Calculated properties

When the reaction hfac* + NH3* → Hhfac* + NH2* on Rh(211) (Hhfac: hexafluoroacetylacetone (enol), hfac: hexafluoroacetylacetonate) is calculated with harmonic transition-state theory on rev-vdW-DF2 (remark: this method missed its lab check on barriers), the log10 of the reverse rate coefficient in s⁻¹ per surface site at 300 °C, for unit coverages of the reacting species is 3.8.

When atomic H on the Si-terminated CoSi2(111) surface (the most weakly bound atom of an adsorbed layer of 10.1 H atoms/nm² (5 per cell), with the others left on the surface, most stable site) is calculated with rev-vdW-DF2, the frequency ν of the softest of the three localized H modes with the host held fixed is 573 cm^-1, the middle of the three vibrational frequencies of H (host atoms fixed) is 610 cm^-1 and the frequency ν of the stiffest of the three localized H modes with the host held fixed is 2009 cm^-1.

We ran scalar-relativistic r2SCAN on the antimony–tantalum neutral-atom pair in isolation (lowest electronic state found, spin-unrestricted) and found that its N↑ − N↓ at 2.2 Å separation is 2 and its N↑ − N↓ at 2.4 Å separation is 2.

When Ru migration by the vacancy mechanism in Ti2AlN (P63/mmc) (on Al's site, paired with a vacancy of Al) is calculated with r2SCAN (remark: this method missed its lab check), the activation energy of diffusion at a fixed vacancy concentration is 0.87 eV.